Calculated properties

Formula & Space group & Method & Result \\
\hline
La7Ti8RuSb8O48 & C2 & r2SCANh & ρ_calc 5.60 g cm⁻³ \\
BiSnLa & No. 63 & r2SCAN+rVV10 & ρ_calc 8.55 g cm⁻³; cohesive energy per atom 4.21 eV atom⁻¹; density of states at the Fermi energy 0.405 per eV per atom \\
ZrWN2 & Pnma & r²SCAN & ρ_calc 11.38 g cm⁻³; cohesive energy per atom 6.99 eV atom⁻¹; density of states at the Fermi energy 0.32 per eV per atom \\
MnRb₃Br₅ & No. 140 & r²SCAN & ρ_calc 3.64 g cm⁻³; E_compound − E_competing phases 3 meV atom⁻¹; cohesive energy per atom 3.11 eV atom⁻¹ \\